4H-SiC (space group P63mc), F on C's site next to P on C's site, 4H polytype, charge +1, C1 symmetry, atom: the defect's F, with 1 Si as neighbours / RPBE at r2SCAN's lattice / highest local vibrational mode (LVM) frequency with only this atom allowed to move: 465 1/cm